DFT results

ZrGa2-type TiAl2, applied [010]–[100] shear of +1.8% by SCAN → theoretical band gap 0.0 eV
Ga3PAs2 (Imm2) by PBEsol → theoretical band gap 0.6 eV
CsBaI3 (Pm-3m), fixed CsPbI3 cell by B3PW91 → theoretical band gap 4.9 eV
baddeleyite-type TiO2 (P21/c), -1.5% biaxial strain in the (010) plane, other dimensions held by PBEsol → theoretical band gap 2.1 eV [experimental value: unstrained TiO2 (anatase, I41/amd): band gap = 3.2 eV (bulk value)]
Y3CdAlS7 (P63), +0.75% biaxial strain in the (0001) plane by PBEsol → theoretical band gap 2.2 eV
Cd2SSe (P-4m2) by PBEsol → theoretical band gap 0.7 eV
A-type yttrium(III) oxide (P-3m1) by r2SCAN → theoretical band gap 4.7 eV [experimental value: Y2O3 (cubic, Ia-3): band gap = 5.6 eV]
RbLiSO (P3m1), fixed KLiSO cell by revPBE → theoretical band gap 0.9 eV
MnTe (I-4m2) by HSE06 → theoretical band gap 2.7 eV [experimental value: MnTe (NiAs type, P63/mmc): optical gap = 1.3 eV (approximate value)]
CuAu-I ordered InGaAs2 (P-4m2), +0.75% biaxial strain in the (001) plane by PBE → theoretical band gap 0.0 eV [experimental value: Ga0.5In0.5As (alloy, F-43m): band gap = 0.72 eV (polycrystal, 300 K, direct, n = 5e16 to 2.5e18 cm-3, photoconductivity)]
EuGa4 (I4/mmm), ε_biax = +4.5% in the (001) plane, all other strains zero by LDA (VWN) → theoretical band gap 0.0 eV
B2 osmium monosilicide, applied [110]–[001] shear of +1.5% by optB88-vdW → theoretical band gap 0.0 eV [experimental value: unstrained OsSi (P213): band gap = 0.34 eV (direct)]